* CdYCsS3 (Cmcm, orthorhombic): r²SCAN+rVV10 shifted to the HSE06 gap photon energy at which the direct absorption coefficient reaches 1 μm⁻¹ 3.86 eV, calculated absorption onset energy minus bandgap 0.09 eV, photon energy at which the direct absorption coefficient reaches 10 μm⁻¹ 4.25 eV, absorption coefficient at 589 nm from direct transitions 0.00 per μm, η_max of an ideal 0.5 μm thick solar cell (direct transitions only) 0.1 %
* GaCuCa4 (I422, tetragonal): r2SCAN meta-GGA ε2 at 3 eV excluding the intraband (Drude) term 2.9, ε2 at 5 eV excluding the intraband (Drude) term 4.0